Simulation summary

monoclinic CaCs<sub>2</sub>S<sub>4</sub>Zn<sub>2</sub> in C2/m, uniaxial strain ∥ [010]: +2% by DFT-HSE06 => volume per atom 27.3 Å³/atom
orthorhombic Ag<sub>3</sub>CuRu<sub>2</sub> in Amm2, (001) biaxial strain, ε = -0.75% by DFT-PBEsol => volume per atom 14.7 Å³/atom